DFT results

[WC] PbSnCo4Mn2 (space group P4/mmm) (remark: doubtful: it includes the strain energy of another functional's geometry): energy of mixing ΔE_mix (reference states: MnCo2Sn and MnCo2Pb, both in space group Fm-3m) = 1.004 meV atom⁻¹